Simulation summary

According to B3LYP-D4/C-PCM, the second transition state in the aqueous oxidation of the Si-C bond of Si(OSiH3)(OH)2-CH3 (a cluster model of a low-k organosilicate) by HO2⁻ (3 further explicit waters, etchant at 1 mol/L, multistep oxidation; at this point: C-O forms, Si-C breaks, O-O breaks and H transfer) has a Si–C_LG distance (LG: leaving group) of 2.097 Å and a magnitude of the imaginary frequency ν‡ of 555 1/cm.
At the ωB97X-D3(BJ) level, the gas-phase insertion Si(CH3)3(N(CH3)2) + GeH2 → CH3GeH2Si(CH3)2N(CH3)CH3 shows a r_Si–C (broken bond, product geometry) of 3.57 Å, a Si–C Mayer bond order in the product (broken bond) of 0.00, a r_Si–Ge (new bond, product geometry) of 2.38 Å, a Si–Ge Mayer bond order in the product (new bond) of 0.93, a r_Ge–C (new bond, product geometry) of 1.96 Å and a Ge–C Mayer bond order in the product (new bond) of 1.06.
At the B3LYP-D4/C-PCM level, the intermediate in the aqueous cleavage of the Si-C bond of Si(OH)2F-CH2SiH3 (a cluster model of SiC or SiCO) by F⁻ with NH4⁺ (3 further explicit waters, etchant at 1 mol/L, its parts already together, associative path; at this point: adduct) shows a Si–C_LG distance (LG: leaving group) of 1.874 Å.
According to ωB97X-D3(BJ), the gas-phase protonolysis TS for SiH(CH$_3$)$_3$ + CH$_3$SH → SiH(CH$_3$)$_2$(SCH$_3$) + CH$_4$ (on the singlet potential energy surface) has a bond-breaking Si···C distance of 2.17 Å, a Si-C Mayer bond order (breaking bond) of 0.60, a bond-breaking H···S distance of 1.75 Å, a H-S Mayer bond order (breaking bond) of 0.39, an incipient Si–S bond distance of 2.59 Å and a forming-bond Si-S Mayer BO of 0.49.
At the ωB97X-D3(BJ) level, the transition state of the gas-phase protolysis Si(CH3)4 + CH3C(O)OH → Si(CH3)3(OC(CH3)(O)) + CH4 (on the singlet potential energy surface) shows a bond-breaking Si···C distance of 2.14 Å, a Si-C Mayer bond order (breaking bond) of 0.63, a bond-breaking H···O distance of 1.33 Å, a H-O Mayer bond order (breaking bond) of 0.38, an incipient Si–O bond distance of 2.11 Å and a forming-bond Si-O Mayer BO of 0.52.
According to ωB97X-D3(BJ), the transition state of the gas-phase ligand exchange SiH2(CH3)2 + BH3 → SiH3CH3 + BH2CH3 (singlet path) has a bond-breaking Si···C distance of 2.00 Å, a Si-C Mayer bond order (breaking bond) of 0.71, a bond-breaking B···H distance of 1.22 Å, a B-H Mayer bond order (breaking bond) of 0.71, an incipient Si–H bond distance of 1.94 Å and a forming-bond Si-H Mayer BO of 0.22.
At the B3LYP-D4/C-PCM level, the second transition state in the aqueous cleavage of the Si-C bond of SiF3-CH2NH2 (a cluster model of a low-k film, as made or after a plasma) by water (3 further explicit waters, in pure water, associative path; at this point: Si-O forms) shows a Si–C_LG distance (LG: leaving group) of 1.932 Å, a magnitude of the imaginary frequency ν‡ of 76 1/cm, a Si···O distance for the bond being formed of 2.372 Å and a ∠(incoming group···central atom–leaving group) of 79 deg.
At the B3LYP-D4/C-PCM level, the first transition state in the aqueous oxidation of the Si-C bond of Si(OSiH3)2(OH)-CH3 (a cluster model of a low-k organosilicate) by peracetic acid (3 further explicit waters, etchant at 1 mol/L, multistep oxidation; at this point: Si-O forms and 3 H transfers) shows a Si–C_LG distance (LG: leaving group) of 1.876 Å, a magnitude of the imaginary frequency ν‡ of 603 1/cm, a Si···O distance for the bond being formed of 1.929 Å and a ∠(incoming group···central atom–leaving group) of 84 deg.